Computed values

(01-11)-oriented HfMnSb₂ surface (P-3m1), a half-occupied layer of Mn termination above Sb by DFT (r2SCAN) → work function 4.6 eV
CaSn(BO3)2 (R-3), Sn on Ca's site, in the growth that favours it most by r2SCAN with HSE06 band edges (remark: further charges may be stable) → formation energy with Fermi level in mid gap 0.76 eV
TlCl3 (C2/m) by hybrid DFT (HSE06) → calculated layer band gap 3.77 eV
(111)-oriented digold trioxide surface (Fdd2), O termination above Au by DFT (r2SCAN) → mean surface energy 0.89 J/m², filled surface states above valence top 0.33 eV, empty surface states below conduction bottom 0.83 eV, mean tensile surface stress averaged over directions -0.2 N/m
K2NiF4-type SRO214, dilute Al solute by DFT (r2SCAN) (remark: it replaces Ru) → heat of solution at saturation -0.05 eV, change of volume -5.5 Å³ per solute atom
corundum-type gallium sesquioxide, substitutional thulium impurity at the gallium site, optimal growth conditions for forming the defect by r2SCAN with HSE06 band edges → formation energy with Fermi level in mid gap 1.58 eV
CaGa₂As₂ (P6₃/mmc), self-trapped hole by DFT (r2SCAN) (remark: no self-trapped carrier was found) → trapping energy 0.00 eV
Ni₂Hf₀.₂₅Ta₀.₇₅Al (Fm-3m), random alloy by DFT (r2SCAN) → mean nearest neighbour distances (Ni–Hf) 2.65 Å, mean nearest neighbour distances (Ni–Ta) 2.56 Å